DFT (r2SCAN) predicts that a neutral Ga monovacancy (VGa) in hexagonal Hf3GaC2 (hafnium gallium carbide) (P63/mmc) has a net moment change per monovacancy (ΔM_vac) of 0.00 μ_B.

r2SCAN+U predicts that monoclinic Sr3Co2O6 (strontium cobalt oxide) (C2/c) has a mass density of 5.69 g/cm3 and an energy above the convex hull of competing phases of -8 meV per atom.

hybrid DFT (HSE06) gives B6O (R-3m) a calculated direct band gap of 2.81 eV.

DFT (r2SCAN) gives Na2Sc3Te6 (C2/m) a formation energy of -1.32 eV/atom.

hybrid DFT (HSE06) predicts that monoclinic calcium gallate (P21) has a calculated energy gap of 4.79 eV.

HSE06+D3 predicts that tetragonal Cu2SeBr (I-42d) has a volume of 21.1 Å³ per atom.

an estimate of Ce³⁺'s light (r2SCAN+U ΔSCF and a learned potential's force constants) predicts that trigonal Ga3Sr3Ge2SbO14 (P321) has an estimated ΔE_Stokes(Ce³⁺) of 0.45 eV and an estimated bandwidth of each component of the Ce³⁺ emission doublet at 300 K of 273 meV.

r2SCAN+rVV10 predicts that rhombohedral Pb6InTe8 (lead indium telluride) (R-3) has a mass density of 7.36 g/cm3, an energy above the convex hull of competing phases of 172 meV per atom, an atomization energy per atom of 3.04 eV/atom and a Fermi-level density of states of 0.49 per eV per atom.

DFT (r2SCAN) predicts that Gd2Co7B3 (P6/mmm) (remark: the magnetic order is undecided) has a total magnetic moment per atom of 0.12 μB/atom. In experiments on it, the saturation moment per atom is 0.817 μB.

hybrid DFT (HSE06) gives orthorhombic NbTlB2O6 (Pna21) a calculated energy gap of 4.80 eV.

r2SCANh predicts that monoclinic BiScO4 (bismuth scandium oxide) (P2/c) has a volume of 12.5 Å³ per atom.

DFT (r2SCAN) predicts that a dilute Ga solute in monoclinic Ru5Rh intermetallic (Cm) has a dissolution energy of gallium of -0.40 eV, a gallium solution energy E_sol at saturation of 1.03 eV and a lattice volume change per dissolved gallium atom of 0.9 Å3.

DFT (r2SCAN) predicts that interstitial S in NiGe2 (Cmce) has a binding energy of an extra sulfur atom to the host lattice of -2.35 eV, a V(host + one S atom) − V(host) of 25.3 Å3 and a total magnetic moment of the cell with one extra S atom relative to the pristine cell of 0.00 μ_B.

r2SCAN+D4 gives the (010) face of orthorhombic germanium selenide (Cmcm) a γ_surf of 0.13 J m⁻².

DFT (r2SCAN) gives the (301) surface of LiScGeO4 (Pnma) a γ_surf of 1.23 J m⁻².

DFT (r2SCAN) gives MnIr5 (C2/m) a magnetization allowing for noncollinear spins of 0.00 T and an energy gain of the most stable spin configuration, collinear or otherwise, over ferromagnetic alignment of 122 meV per magnetic atom.

DFT (r2SCAN) gives ZnSc4N3 (P63/mmc) a formation energy of -1.67 eV/atom.

DFT (r2SCAN) gives the (100) face of monoclinic barium indate (P21/c) an ionization energy of 5.81 eV.

DFT (r2SCAN) gives La2ZnO2 (I4/mmm) a calculated energy gap of 0.00 eV.

hybrid DFT (HSE06) predicts that Ca4Sb2Te (Fd-3m) has a calculated direct band gap of 1.69 eV and a calculated band gap in the presence of spin-orbit coupling of 1.53 eV.

r2SCAN+U gives Sr7Cu16GaO24 (P1) a formation energy of -1.50 eV/atom.

r2SCAN+U predicts that CuCrF6 (R-3) has a K0 of 57 GPa.

G0W0 with spin-orbit coupling gives orthorhombic AgTaWO6 (silver tantalum tungsten oxide) (Ima2) a calculated energy gap of 4.08 eV.

r2SCAN+rVV10 gives sulvanite NbCu3Te4 (P-43m) a mass density of 6.38 g/cm3, an energy above the convex hull of competing phases of -80 meV per atom and an atomization energy per atom of 3.95 eV/atom.